Within LAK ΔSCF on r2SCAN geometries, a Zn atom (with a share of the trapped electrons; neighbours O at 1.94 and 2.13 Å; H at 1.86 Å; nearest metal Ga at 2.46 Å; 1.75 Å from the defect) at an O vacancy holding one H (charge -1; as H on metal; the missing O was bonded to 1 In, 2 Ga and 1 Zn; nearest metals Zn at 1.8 Å, Ga at 2.2 Å, Ga at 2.4 Å, In at 2.5 Å and Ga at 2.9 Å) in InGaZnO₄ with an amorphous structure (remark: not checked against measurements; a learned potential made the glass; it may ionize in a larger cell; metals trap two of the electrons, and in HSE06 such forms are almost never as stable as charge +1; includes a lasting rearrangement of the glass; without the cell's charged background, about 0.2 eV higher per unit of positive charge) is found to have a ΔE_B(Zn 2p) with respect to the pristine-film Zn average of 0.50 eV.